{"compound": "Gd-substituted polar orthorhombic HfO2 with Gd on 12.5% of cation sites and 3.12% of the O sites vacant to compensate it", "system": "Hf28Gd4O62 SQS supercell, one configuration, matched to the polar phase's (001) plane at +2% biaxial strain, own lowest-energy orientation", "method": "HSE06 on r²SCAN+rVV10 geometries", "remark": "not checked against measurements; 4f levels left out", "highest occupied level relative to that of the polar Pca2_1 film, aligned at the anions [eV]": -0.01, "ΔE_CBM vs polar Pca21 film (anion alignment) [eV]": 0.02}
{"compound": "antipolar orthorhombic (Pbca) ZrO2", "system": "clamped to the polar phase's (101) plane at +3% biaxial strain, in its own lowest orientation", "method": "HSE06 on r²SCAN+rVV10 geometries", "remark": "not checked against measurements", "highest occupied level relative to that of the polar Pca2_1 film, aligned at the anions [eV]": -0.07, "ΔE_CBM vs polar Pca21 film (anion alignment) [eV]": -0.21}
{"compound": "Mg-doped antipolar orthorhombic Pbca Hf0.5Zr0.5O2 with 6.25% Mg on the cation sites and 3.12% charge-compensating O vacancies on the O sites", "system": "Hf15Zr15Mg2O62 SQS supercell, one configuration, matched to the polar phase's (111) plane at -2% biaxial strain, own lowest-energy orientation", "method": "HSE06 on r²SCAN+rVV10 geometries", "remark": "not checked against measurements", "highest occupied level relative to that of the polar Pca2_1 film, aligned at the anions [eV]": -0.09, "ΔE_CBM vs polar Pca21 film (anion alignment) [eV]": -0.21}